When Co5Pt4 (I4/mmm) is calculated with PBEsol, the cell volume per atom is 13 Å³ per atom.

When Nb3Ru (Pm-3n) is calculated with HSE06, the D(E) averaged from about 0.4 eV below to about 0.4 eV above E_F is 0.535 states/eV per atom.

When Ca4H6BrCl (C2/m) is calculated with HSE06 (remark: doubtful: it includes the strain energy of another functional's geometry), the energy of mixing ΔE_mix (reference states: Ca2H3Br and Ca2H3Cl, both in space group P-3m1) is 2.730 meV per atom.

We ran MS-PBEl on the (100) surface of Cs2AsF5 (I4mm) (16.5 Å film) and found that its VBM depth below vacuum is 6.0 eV.

We ran SCAN+rVV10 on a neutral Co-on-Cu antisite in CoCu2Al4 (R-3m) (28-atom cell, from the pure elements) (remark: doubtful: it includes the strain energy of another functional's geometry) and found that its formation energy is -0.2 eV.

When BaPt3 (11-20) (R-3m) (6.8 Å film) is calculated with optPBE-vdW, the D(E) averaged from about 0.2 eV below to about 0.2 eV above E_F is 0.823 states/eV per atom.

When CoWP2 (P63/mmc) is calculated with r²SCAN, the cell volume per atom is 13 Å³ per atom.

We ran r²SCAN on a calcium substitutional on strontium in SrAg4Zn (P3m1) (1 in 9) and found that its D(E) averaged from about 0.4 eV below to about 0.4 eV above E_F is 0.381 states/eV per atom.